Simulation summary

Compound & Space group & Theory & Result \\
\hline
monoclinic Sb$_5$Se$_5$S$_2$ & C2/m & r2SCAN+D4 & net magnetic moment 0.0 μB/atom \\
PrYO3 & Pnma & DFT-r2SCAN & volume 15 Å³/atom \\